formula  space group  system  theory  remark  result
trigonal Ti3Mo3Al2C4  P-3m1, No. 164  at a pressure of 12 GPa  r2SCAN  doubtful: the average over energy may be far from the value at the Fermi level itself, and can even change the other way  D(E) averaged from about 0.4 eV below to about 0.4 eV above E_F 0.408 states/eV per atom
T2-V5B2Si  -  under uniaxial strain of +2.4% in the [100] direction, other dimensions fixed  WC  -  D(E) averaged from about 0.4 eV below to about 0.4 eV above E_F 0.497 states/eV per atom
trigonal Hf2Zr3TaN6  P3m1, No. 156  -  AM05  -  D(E) averaged from about 0.4 eV below to about 0.4 eV above E_F 0.280 states/eV per atom
monoclinic ordered Si0.5Ge0.25Sn0.25  Cm, No. 8  sheared by +3.6% between the [010] and [100] axes  PBEsol  -  D(E) averaged from about 0.4 eV below to about 0.4 eV above E_F 0.125 states/eV per atom; strain-induced change in total energy 3.163 meV atom⁻¹; σ_shear 1.197 GPa
trigonal TaSi5C6  P3m1, No. 156  (11-20)-plane biaxial strain: -0.8%  GFN1-xTB (tight binding)  -  D(E) averaged from about 0.4 eV below to about 0.4 eV above E_F 0.223 states/eV per atom; strain-induced change in total energy 1.822 meV atom⁻¹; average in-plane stress (tensile positive) -3.215 GPa
tetragonal In2Hf2O5Se2  I4/mmm, No. 139  at a pressure of 4 GPa  PBEsol  -  D(E) averaged from about 0.4 eV below to about 0.4 eV above E_F 0.259 states/eV per atom
hexagonal SbB2N3  P6_3/mmc, No. 194  -  r²SCAN+rVV10  -  D(E) averaged from about 0.4 eV below to about 0.4 eV above E_F 0.360 states/eV per atom
trigonal GaB2As3  P3m1, No. 156  -  LDA  -  D(E) averaged from about 0.4 eV below to about 0.4 eV above E_F 0.082 states/eV per atom
monoclinic ordered ReS0.25Te1.75  Cm, No. 8  -  LDA  -  D(E) averaged from about 0.4 eV below to about 0.4 eV above E_F 0.345 states/eV per atom
MnFeGa4O8  F-43m  -  r2SCAN  not the ground state; doubtful  D(E) averaged from about 0.4 eV below to about 0.4 eV above E_F 0.203 states/eV per atom; spin polarization near the Fermi level -94.75 %
Ge2Sc2Te5  P-3m1  P-3m1 order with 0% unlike pairs  vdW-DF-cx  -  D(E) averaged from about 0.4 eV below to about 0.4 eV above E_F 0.501 states/eV per atom; configurational energy relative to the ordered P-3m1 structure containing 29% unlike pairs 72.06 meV atom⁻¹
TiMo3S4Se4  Pmm2  -  LDA  doubtful: the average over energy may be far from the value at the Fermi level itself, and can even change the other way  D(E) averaged from about 0.4 eV below to about 0.4 eV above E_F 0.350 states/eV per atom
orthorhombic LaCo5  Cccm, No. 66  ε_[010] = -1.2%, uniaxial  LDA  doubtful  D(E) averaged from about 0.4 eV below to about 0.4 eV above E_F 1.531 states/eV per atom; spin polarization near the Fermi level -47.06 %
tetragonal Co2Ni3Si10  I4/mmm, No. 139  under biaxial strain of -4.5% in the (001) plane, other dimensions fixed  PBE  -  D(E) averaged from about 0.4 eV below to about 0.4 eV above E_F 0.160 states/eV per atom
HfV4C3  P63/mmc  +2% uniaxial strain along [0001], other dimensions held  r2SCAN  -  D(E) averaged from about 0.4 eV below to about 0.4 eV above E_F 0.684 states/eV per atom; strain-induced change in total energy 5.154 meV atom⁻¹; uniaxial tensile stress (negative in compression) 7.357 GPa
orthorhombic Hf3Ni2Si3  Cmcm, No. 63  -  PBEsol  -  D(E) averaged from about 0.4 eV below to about 0.4 eV above E_F 0.491 states/eV per atom
monoclinic NbWTi2O8  Pm, No. 6  -  r2SCAN  -  D(E) averaged from about 0.4 eV below to about 0.4 eV above E_F 0.407 states/eV per atom
orthorhombic ThGa  Pnma, No. 62  under uniaxial strain of +1.5% in the [001] direction, other dimensions fixed  PBEsol  -  D(E) averaged from about 0.4 eV below to about 0.4 eV above E_F 0.890 states/eV per atom; strain-induced change in total energy 2.700 meV atom⁻¹; uniaxial tensile stress (negative in compression) 2.228 GPa
monoclinic ordered Ta0.25Nb0.75Se2  P2/m, No. 10  ε_[100] = +1.5%, uniaxial  PBEsol  -  D(E) averaged from about 0.4 eV below to about 0.4 eV above E_F 0.639 states/eV per atom
monoclinic ordered Hf0.75Zr0.25N  C2/c, No. 15  -  PBE+SOC  -  D(E) averaged from about 0.4 eV below to about 0.4 eV above E_F 0.285 states/eV per atom
ReMo3Se8  Imm2  -  r²SCAN+rVV10  -  D(E) averaged from about 0.4 eV below to about 0.4 eV above E_F 0.219 states/eV per atom
monoclinic Nb3TiO8  P2/m, No. 10  ε_[001] = -1.5%, uniaxial  LDA  -  D(E) averaged from about 0.4 eV below to about 0.4 eV above E_F 0.469 states/eV per atom
tetragonal ordered Nb0.25Ta0.75O2  P4/mmm, No. 123  -  PBE+rVV10L+U  doubtful  D(E) averaged from about 0.4 eV below to about 0.4 eV above E_F 0.871 states/eV per atom
orthorhombic La3TiAl2O9  Cmmm, No. 65  under biaxial strain of +1.6% in the (001) plane, other dimensions fixed  r2SCAN  -  D(E) averaged from about 0.4 eV below to about 0.4 eV above E_F 0.198 states/eV per atom; spin polarization near the Fermi level 67.34 %; highest spin magnetic moment among all atomic sites 0.720 μ_B; strain-induced change in total energy 7.868 meV atom⁻¹; average in-plane stress (tensile positive) 6.925 GPa